Simulation summary

PBEsol predicts that SrCaNCl (P63mc) has an elastic modulus C33 of 109.8 GPa, an elastic modulus C44 of 28.87 GPa, a ν_H of 0.251, a v_L (polycrystal) of 5.373 km/s, a shear sound speed (polycrystalline) of 3.098 km/s and a Debye temperature from elastic constants of 374.8 K.

HSE06 gives TaPd2P2 (P-3m1) an elastic modulus C33 of 219.4 GPa, an elastic modulus C44 of 51.85 GPa, a ν_H of 0.373, a v_L (polycrystal) of 5.032 km/s, a shear sound speed (polycrystalline) of 2.264 km/s and a Debye temperature from elastic constants of 304.2 K.

PBEsol predicts that Cd₂HgZnTe₄ (P4̄m2, no. 115) has an elastic modulus C33 of 56.89 GPa, an elastic modulus C44 of 21.90 GPa, a ν_H of 0.337, a v_L (polycrystal) of 3.198 km/s, a shear sound speed (polycrystalline) of 1.585 km/s and a Debye temperature from elastic constants of 165.6 K.

PBEsol predicts that potassium tungstate (K₂WO₄) (I4̄2m, no. 121) has an elastic modulus C33 of 19.37 GPa, an elastic modulus C44 of 3.45 GPa, a ν_H of 0.400, a v_L (polycrystal) of 2.819 km/s, a shear sound speed (polycrystalline) of 1.150 km/s and a Debye temperature from elastic constants of 131.8 K.

PBEsol gives TaNb₂Rh₃ (P4/mmm, no. 123) an elastic modulus C33 of 412.4 GPa, an elastic modulus C44 of 115.5 GPa, an intraband plasma frequency ω_p (isotropic average) of 7.253 eV, a ħω_p,ab of 7.344 eV, a Drude plasma energy ħω_p along the c axis of 7.067 eV and a bulk resistivity × MFP, directional mean of 6.152 10⁻¹⁶ Ω m².

PBEsol predicts that Tl₂CdZnF₆ (P4/mmm, no. 123) has an elastic modulus C33 of 118.2 GPa, an elastic modulus C44 of 17.17 GPa, a ν_H of 0.349, a v_L (polycrystal) of 3.711 km/s, a shear sound speed (polycrystalline) of 1.785 km/s and a Debye temperature from elastic constants of 239.4 K.

rVV10 gives HfSnS₃Te (P3m1, no. 156) an elastic modulus C33 of 35.14 GPa, an elastic modulus C44 of 4.39 GPa and a ν_H of 0.319.

PBEsol gives Ag₄LiI₅ (R3̄m, no. 166) an elastic modulus C33 of 54.26 GPa, an elastic modulus C44 of 15.79 GPa, a ν_H of 0.344, a v_L (polycrystal) of 2.940 km/s, a shear sound speed (polycrystalline) of 1.436 km/s and a Debye temperature from elastic constants of 160.7 K.

r2SCAN predicts that InAl₂As₃ (I4̄m2, no. 119) has an elastic modulus C33 of 103.4 GPa, an elastic modulus C44 of 50.06 GPa, a ν_H of 0.266, an empirically estimated Vickers hardness of 5.861 GPa, a v_L (polycrystal) of 5.241 km/s and a shear sound speed (polycrystalline) of 2.960 km/s.

PBEsol predicts that CoAuIn₄ (P4/mmm, no. 123) has an elastic modulus C33 of 126.7 GPa, an elastic modulus C44 of 33.60 GPa, a ν_H of 0.338, a v_L (polycrystal) of 3.737 km/s, a shear sound speed (polycrystalline) of 1.850 km/s and a Debye temperature from elastic constants of 224.0 K.

PBEsol gives Y₃Ru₂Au (P4/mmm, no. 123) an elastic modulus C33 of 149.3 GPa, an elastic modulus C44 of 40.86 GPa, an intraband plasma frequency ω_p (isotropic average) of 4.445 eV, a Drude plasma energy ħω_p along the c axis of 5.425 eV, a c-axis resistivity–mean free path product of 9.764 10⁻¹⁶ Ω m² and a ν_H of 0.330.

PBEsol predicts that TiW₂Nb₃C₃ (R3, no. 146) has an elastic modulus C33 of 477.0 GPa, an elastic modulus C44 of 103.2 GPa, a ν_H of 0.282, a v_L (polycrystal) of 6.449 km/s, a shear sound speed (polycrystalline) of 3.555 km/s and a Debye temperature from elastic constants of 501.1 K.